First-principles data

B6As3S [P-3m1, #164] by r²SCAN+rVV10 → formation energy per atom -0.13 eV atom⁻¹